Calculated properties

| crystal | space group | case | theory | remark | result |
|---|---|---|---|---|---|
| Ca₃SrSiGeO₈ | #5 | - | DFT-PBEsol | - | formation enthalpy -2.86 eV atom⁻¹ |
| TiTe₂ | #186 | +1.5% biaxial strain in the (0001) plane | v2-sregTM | - | average DOS within approximately ±0.2 eV of the Fermi level 0.478 states/eV per atom |
| PdAu2Zn | I-4m2 | on the lattice of NiAu2Zn | MACE-MPA-0 (machine-learned potential) | - | frequency of the lowest Γ-point optical mode (negative values denote imaginary frequencies) 96.23 cm⁻¹ |
| WMo2STe3Se2 | Cm | +3% biaxial strain in the (001) plane, other dimensions held | rVV10 | - | strain energy 21.88 meV/atom; ⟨σ_∥⟩ (tension positive) 4.600 GPa |
| Sr2Fe2OS2F2 | I4/mmm | - | DFT-r2SCAN | - | formation enthalpy -2.38 eV atom⁻¹ |
| ZrLiSe₂ | #164 | +1.5% uniaxial strain along [0001] | DFT (LDA) | - | V/N 19.0 A^3/atom |
| CaCuTeF | P4/nmm | +1.5% biaxial strain in the (001) plane | SevenNet-0 (machine-learned potential) | without LO-TO splitting | highest phonon wavenumber at q = 0 (without LO–TO splitting) 252 cm⁻¹ |
| AuBa₂As | #225 | on the lattice of Ba2AuSb | PET-OMat-S (machine-learned potential) | - | frequency of the lowest Γ-point optical mode (negative values denote imaginary frequencies) 39.10 cm⁻¹ |